Relaxed structures from a DFT study of Ge on C's site next to N on C's site in C (Fd-3m)

They can include metastable forms and reference structures, such as a clean host or a free molecule. Learned potentials proposed many of the starting structures, and made any amorphous part.

A periodic cell (C254GeN, charge +1), relaxed in r2SCAN:
256
Lattice="-7.1195 7.1195 7.1195 7.1195 -7.1195 7.1195 7.1195 7.1195 -7.1195" pbc="T T T"
C 6.225 6.229 -6.225
C 7.115 5.344 -5.339
C 5.338 7.12 -5.335
C 6.227 4.451 -4.448
C 4.449 6.23 -4.446
C 3.563 3.561 -3.558
C 7.116 3.561 -3.56
C 5.339 5.34 -3.559
C 3.562 7.123 -3.558
C 2.677 2.672 -2.667
C 9.775 2.67 -2.669
C 4.451 4.45 -2.669
C 8.004 4.453 -2.671
C 2.676 6.236 -2.668
C 6.228 6.23 -2.67
C 4.45 8.011 -2.67
C 2.669 9.789 -2.67
C 3.563 1.781 -1.779
C 7.116 1.78 -1.778
C 1.794 3.566 -1.774
C 5.34 3.557 -1.782
C 8.894 3.561 -1.778
C 3.563 5.342 -1.779
C 7.118 5.338 -1.783
C 1.781 7.124 -1.779
C 5.339 7.119 -1.782
C 3.559 8.9 -1.782
C 10.633 1.762 -1.734
C 2.673 0.893 -0.888
C 6.227 0.891 -0.889
C 9.756 0.888 -0.856
C 13.34 0.892 -0.879
C 0.916 2.676 -0.863
C 4.451 2.67 -0.889
C 8.004 2.668 -0.886
C 11.57 2.662 -0.879
C 6.229 4.442 -0.897
C 2.676 4.454 -0.885
C 0.894 6.237 -0.885
C 4.451 6.229 -0.892
C 2.668 8.012 -0.892
C 0.002 0.002 0.004
C 3.559 0.005 -0.002
C 7.115 0 0.004
C 10.671 -0.007 0.016
C 1.792 1.781 0.014
C 5.339 1.78 0.001
C 8.882 1.777 0.017
C 0.005 3.566 0.016
C 3.563 3.56 0.003
C 7.118 3.556 -0.001
C 1.782 5.343 0.004
C 5.342 5.326 -0.013
C -0.001 7.124 0.003
C 3.559 7.12 -0.002
C 1.765 8.903 -0.013
C 2.665 -0.881 0.887
C 6.225 -0.886 0.89
C 9.784 -0.894 0.899
C 0.891 0.893 0.895
C 4.449 0.893 0.891
C 7.999 0.89 0.9
C 11.565 0.887 0.899
C -0.889 2.672 0.899
C 2.676 2.671 0.897
C 6.228 2.669 0.891
C 9.788 2.667 0.894
C 4.451 4.447 0.889
C 8.013 4.442 0.887
C 0.894 4.454 0.898
C -0.89 6.237 0.897
C 2.671 6.232 0.893
C 6.233 6.201 0.862
C 0.886 8.012 0.889
C 4.451 8.012 0.88
C -0.892 9.789 0.891
C 2.641 9.794 0.862
C 0.881 11.574 0.887
C 5.357 7.081 1.742
C 3.52 8.918 1.742
C 3.551 -1.764 1.773
C 7.122 -1.776 1.782
C 10.679 -1.782 1.785
C 1.777 0.005 1.781
C 5.338 0.004 1.78
C 8.896 0.001 1.785
C 0 1.781 1.785
C 3.562 1.781 1.783
C 7.115 1.78 1.785
C 10.678 1.779 1.784
C -1.78 3.561 1.785
C 1.781 3.56 1.785
C 5.339 3.557 1.78
C 8.902 3.556 1.781
C -0.001 5.342 1.785
C 3.559 5.337 1.781
C 7.126 5.326 1.774
C -1.78 7.123 1.783
C 1.776 7.12 1.781
C -0.003 8.9 1.78
C -1.781 10.676 1.785
C 1.765 10.687 1.774
C 6.22 -2.659 2.672
C 9.793 -2.668 2.673
C 2.636 -2.636 2.668
C 0.88 -0.88 2.671
C 4.445 -0.882 2.667
C 8.01 -0.885 2.673
C -0.893 0.892 2.673
C 2.669 0.893 2.671
C 6.227 0.892 2.672
C 9.788 0.89 2.673
C -2.669 2.668 2.673
C 0.889 2.67 2.673
C 4.45 2.669 2.672
C 8.009 2.668 2.671
C 2.668 4.447 2.673
C 6.231 4.444 2.669
C -0.891 4.45 2.673
C -2.668 6.23 2.671
C 0.886 6.229 2.673
C 4.451 6.219 2.673
C -0.892 8.011 2.672
C 2.658 8.012 2.673
C -2.668 9.788 2.672
C 0.883 9.792 2.669
C 3.513 -3.514 3.543
Ge 5.322 8.882 3.543
C 7.164 -3.515 3.572
C 1.763 -1.763 3.557
C 5.339 -1.768 3.56
C 8.912 -1.766 3.562
C -0.005 0.004 3.56
C 3.559 0.004 3.56
C 7.119 0.004 3.561
C -1.781 1.78 3.561
C 1.779 1.78 3.561
C 5.339 1.781 3.56
C 8.899 1.78 3.561
C -3.556 3.556 3.56
C -0.004 3.557 3.562
C 3.559 3.557 3.561
C 7.119 3.557 3.56
C -1.78 5.34 3.561
C 1.765 5.326 3.564
C 5.339 5.331 3.561
C -3.557 7.12 3.56
C -0.003 7.119 3.561
C 3.52 7.081 3.579
C -1.78 8.9 3.56
C 1.77 8.9 3.561
C 4.45 -2.659 4.442
C 2.668 -0.886 4.447
C 0.89 0.891 4.449
C 4.45 0.892 4.449
C -0.892 2.669 4.449
C 2.669 2.669 4.45
C 6.227 2.669 4.449
C 8.011 4.445 4.448
C -2.67 4.451 4.449
C -4.447 6.229 4.447
C -0.892 6.23 4.45
C -2.668 8.011 4.449
C -0.892 9.788 4.449
C 8.035 -2.643 4.457
C 6.231 -0.881 4.452
C 8.009 0.892 4.451
C 0.882 4.443 4.451
C 4.447 4.444 4.453
C 2.641 6.201 4.454
C 6.229 6.216 4.451
C 0.883 8.008 4.453
N 6.354 -4.324 4.576
C 4.322 7.883 4.595
C 3.56 -1.776 5.343
C 7.124 -1.765 5.346
C 1.783 0 5.337
C 5.339 0.004 5.341
C 0 1.78 5.337
C 3.563 1.78 5.337
C 7.115 1.781 5.337
C -1.781 3.561 5.337
C 1.777 3.556 5.34
C 5.338 3.557 5.341
C 8.896 3.559 5.337
C -3.56 5.344 5.337
C -0.004 5.338 5.34
C 3.553 5.326 5.348
C 7.119 5.335 5.341
C -5.337 7.121 5.343
C -1.781 7.124 5.337
C 1.765 7.114 5.348
C 7.164 -5.328 5.385
C 5.35 -3.514 5.385
C 5.321 7.074 5.386
C 2.67 -2.671 6.229
C 0.893 -0.893 6.223
C 4.452 -0.885 6.232
C -0.888 0.888 6.224
C 2.679 0.89 6.221
C 6.229 0.892 6.231
C -2.673 2.673 6.224
C 0.892 2.668 6.226
C 4.449 2.668 6.231
C 8.001 2.67 6.223
C 2.665 4.442 6.235
C 6.226 4.445 6.233
C -4.454 4.454 6.223
C -0.893 4.453 6.226
C -2.67 6.239 6.221
C 0.881 6.226 6.235
C 6.235 -2.643 6.257
C 4.446 6.197 6.264
C 5.339 -5.34 7.132
C 3.56 -3.556 7.123
C 1.782 -1.782 7.118
C 5.34 -1.766 7.133
C 0.007 -0.006 7.106
C 3.563 0.001 7.118
C -1.78 1.781 7.111
C 1.796 1.777 7.104
C 5.339 1.78 7.121
C -3.567 3.568 7.106
C 0 3.561 7.115
C 3.559 3.556 7.124
C 7.115 3.559 7.118
C -5.343 5.343 7.118
C 1.776 5.337 7.123
C 5.336 5.324 7.137
C -1.784 5.356 7.104
C 4.452 -2.668 8.015
C 2.678 -0.894 8.006
C 0.922 0.888 7.978
C 4.451 0.89 8.01
C -0.891 2.67 7.997
C 2.673 2.667 8.009
C 0.887 4.448 8.012
C 4.449 4.441 8.02
C -2.673 4.483 7.978
C 3.563 -1.782 8.901
C 1.795 -0.007 8.893
C 0.044 1.762 8.855
C 3.562 1.779 8.9
C -1.799 3.605 8.855
C 1.782 3.563 8.901
C -0.747 0.764 9.664
C -2.797 2.814 9.664
C 2.679 -2.679 9.79
C 0.922 -0.922 9.788
C 2.677 0.887 9.787
C 0.9 2.662 9.791
C 1.796 -1.796 10.677
C 0.044 -0.045 10.662
C 1.79 1.78 10.68
C 0.9 0.892 11.562
C 0.888 -0.888 13.348

A periodic cell (C254GeN, net moment 1 μB), relaxed in r2SCAN:
256
Lattice="-7.1195 7.1195 7.1195 7.1195 -7.1195 7.1195 7.1195 7.1195 -7.1195" pbc="T T T"
C 7.116 5.341 -5.339
C 4.451 6.23 -4.451
C 6.226 8.011 -4.45
C 6.227 4.45 -4.45
C 7.997 6.241 -4.447
C 7.115 3.56 -3.558
C 5.339 5.339 -3.561
C 3.566 7.124 -3.562
C 7.112 7.125 -3.56
C 2.67 2.671 -2.668
C 4.449 4.445 -2.675
C 7.998 4.453 -2.663
C 2.679 6.237 -2.674
C 6.226 6.23 -2.671
C 4.452 8.01 -2.673
C 2.67 9.788 -2.671
C 9.753 2.684 -2.628
C 7.115 1.779 -1.779
C 1.789 3.565 -1.776
C 5.338 3.555 -1.783
C 3.563 5.333 -1.789
C 7.113 5.339 -1.778
C 5.338 7.116 -1.784
C 3.559 8.897 -1.784
C 8.872 3.559 -1.749
C 2.669 0.89 -0.888
C 6.228 0.892 -0.893
C 0.909 2.671 -0.869
C 4.448 2.666 -0.892
C 7.996 2.67 -0.876
C 2.673 4.447 -0.891
C 6.225 4.441 -0.893
C 0.89 6.235 -0.889
C 4.447 6.211 -0.908
C 8.006 6.23 -0.887
C 2.664 8.003 -0.903
C 6.228 8.006 -0.893
C 4.449 9.787 -0.895
C 0.889 13.347 -0.89
C 3.559 0.002 -0.002
C 7.123 0.006 -0.004
C 1.789 1.781 0.01
C 5.338 1.779 -0.001
C 8.903 1.781 -0.002
C 0.002 3.565 0.011
C 3.56 3.554 -0.001
C 7.112 3.554 0.006
C 1.776 5.333 -0.002
C 5.337 5.322 -0.012
C 8.895 5.341 0.008
C 3.556 7.086 -0.032
C 7.114 7.114 0.001
C 1.751 8.897 -0.027
C 5.337 8.896 -0.009
C 3.562 10.675 -0.005
C 1.78 12.457 0.002
C 4.43 7.96 0.847
C 2.67 -0.889 0.891
C 6.237 -0.875 0.885
C 9.794 -0.888 0.889
C 0.89 0.89 0.89
C 4.449 0.891 0.889
C 8.015 0.893 0.887
C 11.571 0.89 0.888
C -0.89 2.671 0.892
C 2.673 2.666 0.895
C 6.226 2.667 0.892
C 9.793 2.67 0.889
C 0.887 4.447 0.895
C 4.447 4.437 0.885
C 8.007 4.444 0.892
C -0.896 6.237 0.901
C 2.661 6.212 0.883
C 6.226 6.202 0.874
C 0.875 8.003 0.886
C -0.893 9.788 0.892
C 2.632 9.767 0.854
C 0.888 11.568 0.892
C 3.435 8.768 1.657
C 3.564 -1.772 1.786
C 10.681 -1.78 1.78
C 7.153 -1.743 1.78
C 1.777 0.002 1.781
C 5.342 0.006 1.778
C 8.911 0.011 1.778
C 12.459 0 1.778
C -0.002 1.779 1.78
C 3.56 1.779 1.782
C 7.121 1.78 1.778
C 10.683 1.782 1.779
C -1.783 3.559 1.782
C 1.777 3.554 1.782
C 5.337 3.551 1.78
C 8.901 3.557 1.78
C -0.011 5.333 1.784
C 3.551 5.318 1.773
C 7.12 5.325 1.778
C -1.783 7.124 1.787
C 1.746 7.086 1.778
C 5.333 7.065 1.751
C -0.006 8.897 1.781
C -1.782 10.677 1.782
C 1.773 10.675 1.784
C 9.792 -2.667 2.671
C 2.641 -2.638 2.691
C 6.281 -2.614 2.659
C 4.451 -0.88 2.673
C 8.03 -0.867 2.667
C 2.668 0.891 2.671
C 6.231 0.893 2.669
C 9.796 0.896 2.667
C -2.67 2.67 2.669
C 0.887 2.666 2.67
C 4.449 2.665 2.67
C 8.011 2.668 2.669
C -0.896 4.445 2.671
C 2.664 4.437 2.669
C 6.229 4.438 2.669
C 9.792 4.445 2.671
C -2.673 6.23 2.673
C 0.871 6.211 2.669
C 4.438 6.194 2.66
C 8.019 6.209 2.672
C 6.23 7.902 2.666
C -0.895 8.01 2.673
C 2.625 7.96 2.652
C -2.672 9.789 2.672
C 0.883 9.787 2.671
C 7.148 -3.519 3.577
C 1.756 -1.756 3.564
C 5.342 -1.759 3.563
C 8.918 -1.76 3.56
C 3.556 0.006 3.563
C 7.124 0.009 3.558
C -1.781 1.781 3.558
C 1.777 1.779 3.56
C 5.338 1.78 3.559
C 8.901 1.781 3.558
C -3.559 3.558 3.559
C -0.005 3.555 3.56
C 3.558 3.551 3.559
C 7.12 3.554 3.559
C -1.783 5.339 3.56
C 1.767 5.322 3.559
C 5.337 5.32 3.559
C 8.904 5.329 3.56
C -0.006 7.116 3.56
C 3.529 7.065 3.555
C 7.138 7.079 3.559
N 5.351 8.567 3.573
C -1.783 8.9 3.56
C 1.769 8.896 3.559
C -3.56 10.678 3.559
C 3.449 -3.438 3.706
C 8.009 0.893 4.447
C -0.892 2.668 4.448
C 2.67 2.667 4.448
C 6.225 2.666 4.447
C -2.671 4.45 4.449
C 0.885 4.441 4.447
C -0.893 6.23 4.448
C 2.652 6.202 4.448
C -2.672 8.011 4.448
C -0.893 9.788 4.449
C 4.437 -2.614 4.503
C 8.038 -2.637 4.451
C 2.663 -0.875 4.459
C 6.232 -0.877 4.454
C 0.886 0.892 4.45
C 4.447 0.893 4.453
C 4.447 4.438 4.451
C 8.011 4.442 4.45
C 6.233 6.203 4.455
C 4.444 7.902 4.452
C 0.886 8.006 4.45
C 6.375 -4.271 4.596
C 7.124 -1.763 5.346
C 1.774 0.006 5.345
C 5.337 0.009 5.345
C 8.899 0.002 5.334
C 0 1.779 5.337
C 3.557 1.78 5.343
C 7.112 1.781 5.333
C -1.78 3.56 5.336
C 1.784 3.554 5.334
C 5.337 3.554 5.341
C 8.898 3.556 5.338
C -3.561 5.341 5.338
C 0 5.339 5.335
C 3.556 5.325 5.341
C 7.122 5.327 5.343
C -1.782 7.125 5.334
C 1.779 7.114 5.336
C -3.561 8.898 5.339
C 3.574 8.896 5.331
C 7.132 -5.31 5.354
C 5.355 -3.519 5.369
C 3.558 -1.743 5.374
C 5.338 7.079 5.359
C 6.226 -6.224 6.224
C 4.461 -4.446 6.227
C 2.664 -2.662 6.244
C 2.665 0.893 6.237
C 6.225 0.893 6.231
C 0.902 2.67 6.218
C 4.447 2.668 6.233
C 7.995 2.666 6.217
C -4.45 4.448 6.229
C 2.671 4.444 6.229
C 6.228 4.442 6.233
C -0.885 4.453 6.22
C -2.669 6.241 6.219
C 0.891 6.23 6.228
C 4.45 6.209 6.241
C 2.678 8.004 6.224
C 6.229 -2.637 6.26
C 4.445 -0.867 6.252
C 5.341 -5.339 7.118
C 3.561 -3.558 7.121
C 5.338 -1.76 7.14
C 3.557 0.011 7.132
C 7.112 0.002 7.121
C 1.776 1.781 7.125
C 5.336 1.781 7.123
C 0.029 3.559 7.094
C 3.558 3.557 7.123
C 7.116 3.556 7.12
C 1.786 5.341 7.117
C 5.338 5.329 7.126
C -1.778 5.364 7.097
C 3.564 7.115 7.12
C 4.449 -2.667 8.014
C 2.667 -0.888 8.016
C 0.882 0.884 8.019
C 4.446 0.896 8.018
C -0.849 2.684 7.975
C 2.667 2.67 8.014
C 4.449 4.445 8.014
C -2.65 4.481 7.983
C 0.903 4.457 8.006
C 6.228 6.229 8.009
C -1.635 3.682 8.79
C 3.558 -1.78 8.903
C 1.778 -0.004 8.905
C -0.01 1.777 8.915
C 3.557 1.782 8.904
C 1.779 3.562 8.902
C 2.666 0.89 9.793
Ge -2.643 2.653 9.818
C 0.885 2.673 9.803
C 3.557 0 10.681
C 1.777 1.781 10.682
C 2.667 -0.891 11.569
C 0.883 0.895 11.567
C 1.775 0.002 12.46
C -0.001 0.002 14.236

A periodic cell (C254GeN, charge -1), relaxed in r2SCAN:
256
Lattice="-7.1195 7.1195 7.1195 7.1195 -7.1195 7.1195 7.1195 7.1195 -7.1195" pbc="T T T"
C 7.118 5.341 -5.34
C 4.453 6.232 -4.452
C 6.226 8.011 -4.452
C 6.229 4.449 -4.45
C 7.118 3.559 -3.558
C 5.34 5.339 -3.562
C 3.57 7.128 -3.561
C 7.112 7.124 -3.561
C 4.449 4.445 -2.675
C 8.002 4.452 -2.664
C 2.685 6.243 -2.675
C 6.227 6.229 -2.671
C 4.455 8.011 -2.672
C 2.674 9.787 -2.669
C 9.761 2.682 -2.627
C 1.783 3.57 -1.783
C 5.338 3.551 -1.787
C 8.877 3.557 -1.75
C 3.563 5.334 -1.789
C 7.115 5.337 -1.78
C 1.784 7.125 -1.783
C 5.339 7.115 -1.783
C 3.562 8.897 -1.78
C 1.782 10.673 -1.778
C 4.446 2.664 -0.895
C 7.999 2.668 -0.879
C 2.67 4.446 -0.894
C 6.225 4.434 -0.899
C 0.891 6.24 -0.887
C 4.448 6.21 -0.906
C 8.007 6.229 -0.888
C 2.669 8.005 -0.897
C 6.229 8.005 -0.89
C 7.123 0.007 -0.006
C 1.777 1.783 -0.001
C 5.337 1.777 -0.004
C 8.906 1.779 -0.005
C 7.113 3.55 0.003
C -0.004 3.57 0.004
C 3.556 3.55 -0.006
C 1.775 5.334 -0.003
C 5.338 5.31 -0.021
C 8.896 5.34 0.008
C -0.004 7.125 0.006
C 3.56 7.09 -0.025
C 7.114 7.109 0
C 1.762 8.898 -0.016
C 5.34 8.894 -0.003
C 0 10.673 0.004
C 2.67 -0.891 0.892
C 6.239 -0.871 0.884
C 9.795 -0.888 0.889
C 0.885 0.891 0.883
C 4.447 0.891 0.887
C 8.018 0.894 0.885
C 11.572 0.891 0.884
C 2.666 2.663 0.888
C 6.226 2.664 0.889
C 9.796 2.67 0.886
C 0.884 4.446 0.891
C 4.445 4.429 0.88
C 8.009 4.439 0.89
C -0.896 6.243 0.907
C 2.663 6.211 0.884
C 6.225 6.182 0.859
C 0.881 8.005 0.89
C 4.437 7.962 0.858
C -0.891 9.787 0.895
C 2.65 9.765 0.871
C 0.892 11.566 0.894
C 5.34 7.033 1.73
C 3.47 8.792 1.691
C 3.567 -1.774 1.788
C 10.683 -1.78 1.78
C 7.155 -1.733 1.778
C 1.775 0.001 1.778
C 5.341 0.008 1.777
C 8.913 0.014 1.778
C 12.46 0.001 1.776
C -0.005 1.778 1.776
C 3.556 1.777 1.778
C 7.123 1.78 1.777
C 10.685 1.782 1.777
C 5.336 3.546 1.777
C 1.773 3.55 1.778
C 8.904 3.554 1.778
C -0.011 5.334 1.785
C 3.548 5.306 1.77
C 7.121 5.315 1.773
C -1.782 7.128 1.792
C 1.754 7.09 1.781
C -0.002 8.897 1.784
C -1.781 10.675 1.785
C 1.782 10.673 1.788
C 9.794 -2.662 2.672
C 2.652 -2.644 2.695
C 6.292 -2.6 2.654
C 0.879 -0.88 2.672
C 4.452 -0.877 2.674
C 8.035 -0.861 2.667
C 2.665 0.891 2.669
C 6.232 0.894 2.668
C 9.8 0.898 2.667
C -2.668 2.67 2.669
C 0.883 2.664 2.667
C 4.446 2.662 2.668
C 8.013 2.666 2.668
C -0.897 4.445 2.67
C 2.658 4.429 2.666
C 6.229 4.431 2.667
C 9.794 4.442 2.672
C -2.674 6.232 2.675
C 0.872 6.21 2.67
C 4.432 6.173 2.653
C 8.023 6.197 2.671
C 6.22 7.844 2.658
C -0.894 8.011 2.676
C 2.637 7.962 2.659
C -2.673 9.789 2.674
C 0.889 9.787 2.674
N 5.287 8.387 3.509
C 10.678 -3.56 3.559
C 7.148 -3.492 3.589
C 1.76 -1.757 3.563
C 5.343 -1.752 3.565
C 8.926 -1.748 3.562
C 3.556 0.008 3.563
C 7.126 0.013 3.559
C -1.78 1.78 3.559
C 1.775 1.777 3.559
C 5.338 1.779 3.559
C 8.904 1.781 3.559
C 3.555 3.546 3.558
C 7.121 3.55 3.559
C -3.556 3.556 3.56
C -0.008 3.551 3.56
C -1.784 5.339 3.561
C 1.758 5.31 3.56
C 5.335 5.308 3.557
C 8.907 5.323 3.559
C 3.508 7.033 3.561
C -0.005 7.115 3.561
C 7.142 7.058 3.554
C -1.783 8.9 3.561
C 1.775 8.894 3.562
C 3.458 -3.437 3.711
C 9.785 -4.448 4.449
C 8.046 -2.622 4.445
C 8.012 0.895 4.449
C -0.893 2.667 4.449
C 2.668 2.664 4.448
C 6.227 2.664 4.449
C 0.879 4.434 4.447
C -0.893 6.229 4.449
C 2.637 6.182 4.447
C 4.437 7.844 4.441
C -2.674 8.011 4.448
C -0.892 9.786 4.448
C 6.323 -4.226 4.544
C 4.432 -2.6 4.513
C 2.662 -0.871 4.461
C 6.234 -0.871 4.455
C 0.884 0.892 4.45
C 4.447 0.894 4.454
C -2.671 4.449 4.451
C 4.445 4.431 4.45
C 8.014 4.437 4.452
C 6.233 6.189 4.455
C 0.888 8.005 4.45
C 7.09 -5.288 5.311
C 7.127 -1.754 5.348
C 1.773 0.007 5.345
C 5.338 0.013 5.347
C -0.002 1.778 5.339
C 3.555 1.78 5.344
C 7.116 1.781 5.337
C 1.781 3.55 5.335
C 5.337 3.55 5.343
C -1.78 3.559 5.339
C -3.562 5.341 5.34
C -0.001 5.337 5.336
C 3.551 5.315 5.342
C 7.122 5.32 5.344
C -1.783 7.124 5.334
C 1.778 7.109 5.335
C -3.565 8.898 5.336
C -0.002 8.898 5.339
C 3.582 8.894 5.326
C 5.367 -3.492 5.37
C 3.557 -1.733 5.377
C 5.332 7.058 5.363
C 4.467 -4.437 6.219
C 8.007 -4.447 6.228
C 2.666 -2.66 6.244
C 2.664 0.894 6.24
C 6.227 0.895 6.234
C -2.667 2.667 6.231
C 0.9 2.668 6.221
C 4.447 2.666 6.235
C 8.002 2.664 6.223
C -4.447 4.447 6.234
C 2.669 4.439 6.231
C 6.23 4.437 6.235
C -0.886 4.452 6.224
C -2.669 6.239 6.22
C 0.89 6.229 6.228
C 4.449 6.197 6.244
C 8.006 6.227 6.227
C -4.458 8.01 6.227
C -0.891 8.011 6.225
C 2.683 8.002 6.22
C 6.214 8.017 6.207
C 6.223 -2.622 6.267
C 4.445 -0.861 6.256
C 5.339 -5.336 7.11
C 3.565 -3.555 7.119
C 5.34 -1.748 7.148
C 3.556 0.014 7.135
C 1.774 1.779 7.128
C 5.337 1.781 7.126
C -3.553 3.554 7.123
C 0.028 3.557 7.098
C 3.556 3.554 7.125
C -5.339 5.337 7.122
C 1.786 5.34 7.118
C 5.338 5.323 7.129
C -1.778 5.362 7.101
C -3.563 7.121 7.116
C 3.565 7.112 7.118
C 6.228 -4.448 8.006
C 4.451 -2.662 8.015
C 2.667 -0.888 8.017
C 0.879 0.883 8.024
C 4.445 0.898 8.022
C -0.849 2.682 7.983
C 2.665 2.67 8.018
C 4.45 4.442 8.016
C -2.646 4.475 7.993
C 0.903 4.46 8.007
C 6.228 6.229 8.005
C -1.63 3.683 8.8
C 5.337 -3.56 8.899
C 3.559 -1.78 8.904
C 1.777 -0.007 8.906
C -0.015 1.775 8.924
C 3.555 1.782 8.907
C 1.777 3.564 8.907
C 2.662 0.891 9.794
C 0.878 2.682 9.808
Ge -2.543 2.644 9.917
C 3.554 0.001 10.682
C 1.768 1.784 10.68
C 2.664 -0.891 11.569
C 0.866 0.897 11.555
C 1.766 0.005 12.455
C -0.006 0.005 14.226
